We ran PET-OMAD-S (machine-learned potential) on In₄NSb₃ (No. 121) and found that its polycrystalline shear modulus in the Voigt-Reuss-Hill approximation is 21.69 GPa, its polycrystalline Young's modulus (Hill) is 57.31 GPa, its elastic constant C11 is 76.72 GPa, its elastic constant C12 is 43.15 GPa, its elastic constant C13 is 43.38 GPa and its elastic constant C33 is 68.54 GPa. We ran MEAM (force field) on CrCo₃ (No. 221) and found that its polycrystalline shear modulus in the Voigt-Reuss-Hill approximation is 76.20 GPa, its polycrystalline Young's modulus (Hill) is 203.3 GPa, its elastic constant C11 is 284.3 GPa, its elastic constant C12 is 163.8 GPa, its elastic constant C44 is 89.17 GPa and its VRH Poisson's ratio is 0.334. When BaGe₃O₄ (No. 190) is calculated with MACE-MPA-0 (machine-learned potential), the polycrystalline shear modulus in the Voigt-Reuss-Hill approximation is 13.22 GPa, the polycrystalline Young's modulus (Hill) is 34.21 GPa, the elastic constant C11 is 26.11 GPa, the elastic constant C12 is 17.91 GPa, the elastic constant C13 is 21.99 GPa and the elastic constant C33 is 122.6 GPa. We ran rVV10 on GeBi₂Sb₂Te₇ (No. 164) and found that its polycrystalline shear modulus in the Voigt-Reuss-Hill approximation is 22.35 GPa, its polycrystalline Young's modulus (Hill) is 55.59 GPa, its elastic constant C11 is 72.98 GPa, its elastic constant C12 is 18.16 GPa and its elastic constant C13 is 25.03 GPa.